Computed values

1. LiFe2Cl6 (space group C2): r2SCAN+U+rVV10 shifted to the HSE06 gap refractive index (589 nm, 32° from c) 1.94, nb(589 nm) 1.99, n (λ = 589 nm, E at 43° to a) 2.04
2. SnF4 (space group Ccce): r2SCAN+rVV10 shifted to the HSE06 gap a-axis refractive index at 589 nm 1.60, nb(589 nm) 1.54, c-axis refractive index at 589 nm 1.61
3. C6H4BrNO3 (space group P21/c): r2SCAN+rVV10 shifted to the HSE06 gap n (λ = 589 nm, E at 30° to a) 1.57, nb(589 nm) 2.58, refractive index (589 nm, 46° from c) 3.34
4. Tl2Y2PaSe6 (space group C2/m): r2SCAN+rVV10 shifted to the HSE06 gap refractive index at 589 nm normal to the ab plane 2.52, a-axis refractive index at 589 nm 2.62, nb(589 nm) 2.65
5. CsPbYBr6 (space group P312): r2SCAN shifted to the HSE06 gap+SOC refractive index perpendicular to the c axis at 589 nm 1.92, c-axis refractive index at 589 nm 1.87
6. C14H18Br2HgN2 (space group P-1): r2SCAN+rVV10 shifted to the HSE06 gap refractive index (589 nm, 31° from c) 1.69, refractive index for 589 nm light polarised at an angle of 20° to the b-axis 1.75, n (λ = 589 nm, E at 24° to a) 1.97
7. ordered W0.25Mo0.75S2 (space group P-6m2): r2SCAN+rVV10 shifted to the HSE06 gap refractive index perpendicular to the c axis at 589 nm 4.85, c-axis refractive index at 589 nm 3.10
8. CsPdRhF6 (space group Imma): r2SCAN shifted to the HSE06 gap a-axis refractive index at 589 nm 1.80, nb(589 nm) 1.79, c-axis refractive index at 589 nm 1.78
9. YInTe3 (space group Ama2): r2SCAN shifted to the HSE06 gap+SOC a-axis refractive index at 589 nm 3.42, nb(589 nm) 3.08, c-axis refractive index at 589 nm 3.57
10. YbAl2Cl8 (space group I4_1/acd): r2SCAN+rVV10 shifted to the HSE06 gap refractive index perpendicular to the c axis at 589 nm 1.63, c-axis refractive index at 589 nm 1.62
11. Li2HfTiRh2Ge2 (space group P-4m2): r2SCAN shifted to the HSE06 gap refractive index perpendicular to the c axis at 589 nm 5.15, c-axis refractive index at 589 nm 5.03
12. C8H12Ag2FeN4O2S2 (space group P2_1/c): r2SCAN+rVV10 shifted to the HSE06 gap refractive index (589 nm, 5° from c) 1.76, nb(589 nm) 1.94, n(589 nm) nearly ⊥ bc 1.98
13. NpHI2 (space group Cm): r2SCAN+rVV10 shifted to the HSE06 gap refractive index at 589 nm normal to the ab plane 2.34, nb(589 nm) 2.34, a-axis refractive index at 589 nm 2.38
14. FeVMoO7 (space group P-1): r2SCAN+U shifted to the HSE06 gap refractive index (589 nm, 19° from c) 2.11, refractive index for 589 nm light polarised at an angle of 25° to the b-axis 2.19, n (λ = 589 nm, E at 31° to a) 2.22
15. C13H12HgN8 (space group P-1): r2SCAN+rVV10 shifted to the HSE06 gap n (λ = 589 nm, E at 31° to a) 1.69, refractive index for 589 nm light polarised at an angle of 11° to the b-axis 2.09, refractive index (589 nm, 20° from c) 2.50
16. Fr3ZnH5 (space group I4/mcm): r2SCAN shifted to the HSE06 gap refractive index perpendicular to the c axis at 589 nm 1.87, c-axis refractive index at 589 nm 1.89
17. K2LiTiAs2 (space group Ibam): r2SCAN+rVV10 shifted to the HSE06 gap a-axis refractive index at 589 nm 2.66, nb(589 nm) 2.53, c-axis refractive index at 589 nm 3.23
18. C28H30MnN4O8 (space group P-1): r2SCAN+rVV10 shifted to the HSE06 gap refractive index (589 nm, 51° from c) 1.53, refractive index for 589 nm light polarised at an angle of 24° to the b-axis 1.80, n (λ = 589 nm, E at 28° to a) 1.87
19. CuInHfTe3 (space group P2_1/m): r2SCAN+rVV10 shifted to the HSE06 gap a-axis refractive index at 589 nm 4.46, nb(589 nm) 4.57, refractive index at 589 nm normal to the ab plane 5.05
20. Rb3ScNp2O9 (space group P-3m1): r2SCAN shifted to the HSE06 gap refractive index perpendicular to the c axis at 589 nm 2.24, c-axis refractive index at 589 nm 2.25
21. Cm6ReO12 (space group R-3): r2SCAN shifted to the HSE06 gap refractive index perpendicular to the c axis at 589 nm 2.39, c-axis refractive index at 589 nm 2.36
22. ZnIn2CrF6 (space group I4/mmm): r2SCAN+U shifted to the HSE06 gap refractive index perpendicular to the c axis at 589 nm 1.95, c-axis refractive index at 589 nm 1.94
23. Ba4ZrN4 (space group P-1): r2SCAN shifted to the HSE06 gap refractive index for 589 nm light polarised at an angle of 15° to the b-axis 2.73, refractive index (589 nm, 37° from c) 2.83, n (λ = 589 nm, E at 43° to a) 3.05
24. C24H22Br6N4O2Pt (space group P-1): r2SCAN+rVV10 shifted to the HSE06 gap n (λ = 589 nm, E at 35° to a) 1.84, refractive index for 589 nm light polarised at an angle of 25° to the b-axis 2.16, refractive index (589 nm, 17° from c) 2.33
25. K2SrPa2O7 (space group I4/mmm): r2SCAN shifted to the HSE06 gap+SOC refractive index perpendicular to the c axis at 589 nm 1.84, c-axis refractive index at 589 nm 1.89
26. Na2Hg(SO4)2 (space group C2/c): r2SCAN shifted to the HSE06 gap refractive index (589 nm, 8° from c) 1.64, n(589 nm) nearly ⊥ bc 1.69, nb(589 nm) 1.69
27. CsTl2In3F12 (space group R-3m): r2SCAN shifted to the HSE06 gap refractive index perpendicular to the c axis at 589 nm 1.57, c-axis refractive index at 589 nm 1.60
28. HfP2S8 (space group P-4n2): r2SCAN+rVV10 shifted to the HSE06 gap refractive index perpendicular to the c axis at 589 nm 2.48, c-axis refractive index at 589 nm 2.33
29. C12H12F3NO3S (space group P1): r2SCAN+rVV10 shifted to the HSE06 gap n (λ = 589 nm, E at 41° to a) 1.58, refractive index (589 nm, 29° from c) 1.77, refractive index for 589 nm light polarised at an angle of 36° to the b-axis 1.78
30. Ra2MnCl6 (space group P2_1/c): r2SCAN+U+rVV10 shifted to the HSE06 gap n (λ = 589 nm, E at 19° to a) 1.77, nb(589 nm) 1.79, refractive index (589 nm, 52° from c) 1.79
31. CsRb2CdBr5 (space group I4/mcm): r2SCAN+rVV10 shifted to the HSE06 gap refractive index perpendicular to the c axis at 589 nm 1.76, c-axis refractive index at 589 nm 1.78
32. TlSb4F13 (space group I-4): r2SCAN shifted to the HSE06 gap refractive index perpendicular to the c axis at 589 nm 1.71, c-axis refractive index at 589 nm 1.74